{"compound": "L12 Al3Lu(111) with one adsorbed N atom per cell", "system": "120 Å² surface cell", "method": "PBEsol + Boltzmann transport", "remark": "the same calculation in r2SCAN missed its lab check on pure metals", "drift-momentum loss fraction 1 − p on electron scattering (specular = 0)": 0.684, "(ρ − ρ_bulk)·d per surface of a thick film [μΩ cm nm]": 14.51, "diffuse scattering cross section per defect [Å²]": 7.4, "surface-defect resistivity increase times thickness, referred to the clean surface, per 1 nm⁻² of defects [μΩ cm nm]": 1.56}